DFT results

According to r²SCAN, LaNiIn (10$\bar{1}$0) (P$\bar{6}$2m) (t$_{film}$ = 19.2 Å) has an E$_{vac}$ − E$_F$ of 2.74 eV. According to PBEsol, TaMoO$_4$ (110) (I4$_1$md) (t$_{film}$ = 4.9 Å) has an E$_{vac}$ − E$_F$ of 5.38 eV. At the LDA level, a freestanding sheet of MnSnSe$_4$ (C2/m) (1 layer thick) (remark: doubtful) shows an E$_{vac}$ − E$_F$ of 5.78 eV. At the HISS level, a film, in (001) orientation, of Co$_5$Ni$_2$ (approximately 11 Å thick, {210} in cubic notation) (remark: doubtful: the run may have ended in a false, metastable or unconverged electronic or spin state) shows an E$_{vac}$ − E$_F$ of 4.21 eV.